[B2GP-PLYP-D3(BJ)//ωB97X-D3(BJ)] the gas-phase ion-pair formation e⁻ + InMeI → InMe⁺ + I⁻ + e⁻ (remark: not checked against measurements): thermodynamic threshold (T = 0 K) = 6.10 eV
[CCSD(T)//ωB97X-D3(BJ)] the gas-phase dissociative electron attachment e⁻ + GeF(NH2)2 → GeF(NH2)⁻ + NH2 (remark: not checked against measurements): thermodynamic threshold (T = 0 K) = 1.25 eV
[B2GP-PLYP-D3(BJ)//ωB97X-D3(BJ)] electron-attachment-induced dissociation of gaseous VH into H⁻ and a neutral vanadium atom (remark: not checked against measurements; a ground state's spin is unsure): thermodynamic threshold (T = 0 K) = 1.78 eV
[r2SCAN-D4//ωB97X-D3(BJ)] Ga⁺ + Br + 2e⁻ channel of gas-phase GaBr electron ionization (remark: not checked against measurements): thermodynamic threshold (T = 0 K) = 10.41 eV
[ωB97M-V//ωB97X-D3(BJ)] gas-phase dissociative electron attachment e⁻ + AlCl3(NHMe2) → AlCl2(NHMe2)⁻ + Cl (remark: not checked against measurements): thermodynamic threshold (T = 0 K) = 4.03 eV
[r2SCAN-D4//ωB97X-D3(BJ)] reaction CF₃CHF(g) + e⁻ → C₂HF₃⁺(g) + F⁻(g) + e⁻, parent molecule: 1,2,2,2-tetrafluoroethyl radical (remark: not checked against measurements): thermodynamic threshold (T = 0 K) = 9.46 eV
[PBE0-D3(BJ)//ωB97X-D3(BJ)] the gas-phase dissociative electron attachment e⁻ + MoCp(OMe)2 → MoCp(OMe)⁻ + OCH3 (remark: not checked against measurements): thermodynamic threshold (T = 0 K) = 2.75 eV
[B2GP-PLYP-D3(BJ)//ωB97X-D3(BJ)] the gas-phase dissociative electron attachment e⁻ + WO2I → WOI⁻ + O (remark: not checked against measurements; a ground state's spin is unsure): thermodynamic threshold (T = 0 K) = 5.45 eV
[CCSD(T)//ωB97X-D3(BJ)] the gas-phase dissociative ionization e⁻ + SbMe2(iPr) → SbMe2⁺ + iPr + 2 e⁻ (remark: not checked against measurements): thermodynamic threshold (T = 0 K) = 9.77 eV
[r2SCAN-D4//ωB97X-D3(BJ)] gas-phase dissociative ionization e⁻ + WOCl4(SMe2) → WOCl3(SMe2) + Cl⁺ + 2 e⁻ (remark: not checked against measurements): thermodynamic threshold (T = 0 K) = 15.63 eV
[CCSD(T)//ωB97X-D3(BJ)] reaction MnOCl(g) + e⁻ → MnO⁺(g) + Cl⁻(g) + e⁻ (remark: not checked against measurements): thermodynamic threshold (T = 0 K) = 8.86 eV
[B2GP-PLYP-D3(BJ)//ωB97X-D3(BJ)] gas-phase dissociative ionization e⁻ + Mo(iPrCp)2H → Mo(iPrCp)2⁺ + H + 2 e⁻ (remark: not checked against measurements): thermodynamic threshold (T = 0 K) = 8.37 eV
[ωB97M-V//ωB97X-D3(BJ)] the gas-phase dissociative electron attachment e⁻ + CHCl=CHCl → CHCl⁻ + CHCl, parent molecule: (Z)-1,2-dichloroethylene (remark: not checked against measurements; a ground state's spin is unsure): thermodynamic threshold (T = 0 K) = 5.32 eV
[ωB97M-V//ωB97X-D3(BJ)] the gas-phase ion-pair formation e⁻ + InCl(OiPr) → In(OiPr)⁺ + Cl⁻ + e⁻ (remark: not checked against measurements): thermodynamic threshold (T = 0 K) = 6.66 eV
[B2GP-PLYP-D3(BJ)//ωB97X-D3(BJ)] dissociative electron ionisation of an isolated CuF(NH₂) molecule giving neutral Cu(NH₂), F⁺ and 2 outgoing electrons (remark: not checked against measurements; the double hybrid and the other functionals disagree): thermodynamic threshold (T = 0 K) = 20.78 eV
[PBE0-D3(BJ)//ωB97X-D3(BJ)] gas-phase dissociative ionization e⁻ + SnH(vinyl) → SnH + C2H3⁺ + 2 e⁻ (remark: not checked against measurements): thermodynamic threshold (T = 0 K) = 11.36 eV
[B2GP-PLYP-D3(BJ)//ωB97X-D3(BJ)] gas-phase dissociative electron attachment e⁻ + GaCpCl2 → GaCl2⁻ + Cp (remark: not checked against measurements): thermodynamic threshold (T = 0 K) = -0.28 eV
[ωB97M-V//ωB97X-D3(BJ)] gas-phase dissociative ionization e⁻ + GeCl2(NMe2)2 → GeCl(NMe2)2⁺ + Cl + 2 e⁻ (remark: not checked against measurements): thermodynamic threshold (T = 0 K) = 10.52 eV
[r2SCAN-D4//ωB97X-D3(BJ)] electron-impact cracking of GeCl₂I gas to GeCl₂⁺ + I + 2e⁻ (remark: not checked against measurements): thermodynamic threshold (T = 0 K) = 10.98 eV
[ωB97M-V//ωB97X-D3(BJ)] the gas-phase dissociative electron attachment e⁻ + Htfac → tfac⁻ + H, parent molecule: trifluoroacetylacetone (enol), tfac: the neutral radical of the trifluoroacetylacetonato ligand (remark: not checked against measurements): thermodynamic threshold (T = 0 K) = 0.63 eV
[CCSD(T)//ωB97X-D3(BJ)] gas-phase dissociative electron attachment e⁻ + Si(O)MeCl → Si(O)Me⁻ + Cl (remark: not checked against measurements): thermodynamic threshold (T = 0 K) = 2.60 eV
[ωB97M-V//ωB97X-D3(BJ)] the gas-phase dissociative electron attachment e⁻ + iPr → CMe2⁻ + H, parent molecule: isopropyl radical (remark: not checked against measurements): thermodynamic threshold (T = 0 K) = 4.11 eV
[ωB97M-V//ωB97X-D3(BJ)] the gas-phase dissociative ionization e⁻ + AlMe(NMe3) → AlMe⁺ + NMe3 + 2 e⁻ (remark: not checked against measurements): thermodynamic threshold (T = 0 K) = 8.26 eV
[B2GP-PLYP-D3(BJ)//ωB97X-D3(BJ)] gas-phase dissociative ionization e⁻ + SnMe2(vinyl) → SnMe(vinyl) + CH3⁺ + 2 e⁻ (remark: not checked against measurements): thermodynamic threshold (T = 0 K) = 11.27 eV
[CCSD(T)//ωB97X-D3(BJ)] Br⁺ + H + 2e⁻ channel of gas-phase HBr electron ionization (remark: not checked against measurements): thermodynamic threshold (T = 0 K) = 15.34 eV
[B2GP-PLYP-D3(BJ)//ωB97X-D3(BJ)] the gas-phase ion-pair formation e⁻ + AsHF → AsF⁺ + H⁻ + e⁻ (remark: not checked against measurements): thermodynamic threshold (T = 0 K) = 11.48 eV
[CCSD(T)//ωB97X-D3(BJ)] gas-phase reaction e + In(NH₂) → In⁺ + NH₂ + 2e (remark: not checked against measurements): thermodynamic threshold (T = 0 K) = 8.81 eV
[r2SCAN-D4//ωB97X-D3(BJ)] the gas-phase dissociative electron attachment e⁻ + TiF4(AsH3) → TiF3(AsH3) + F⁻ (remark: not checked against measurements): thermodynamic threshold (T = 0 K) = 2.65 eV
[ωB97M-V//ωB97X-D3(BJ)] gas-phase dissociative electron attachment e⁻ + Sn(tBu)(NMe2)2 → Sn(tBu)(NMe2) + NMe2⁻ (remark: not checked against measurements): thermodynamic threshold (T = 0 K) = 0.73 eV
[ωB97M-V//ωB97X-D3(BJ)] the gas-phase dissociative ionization e⁻ + SnH3(NEt2) → SnH2(NEt2)⁺ + H + 2 e⁻ (remark: not checked against measurements): thermodynamic threshold (T = 0 K) = 9.51 eV
[B2GP-PLYP-D3(BJ)//ωB97X-D3(BJ)] gas-phase dissociative ionization e⁻ + Hhfac → CF3C(OH)CC(O)CF3⁺ (rearranged) + H + 2 e⁻, parent molecule: hexafluoroacetylacetone (enol) (remark: this method's mean absolute error is over its lab check's limit): thermodynamic threshold (T = 0 K) = 14.53 eV
[ωB97M-V//ωB97X-D3(BJ)] gas-phase ion-pair formation e⁻ + Et2S → CH3CHSCH2CH3⁺ + H⁻ + e⁻, parent molecule: diethyl sulfide (remark: not checked against measurements): thermodynamic threshold (T = 0 K) = 9.42 eV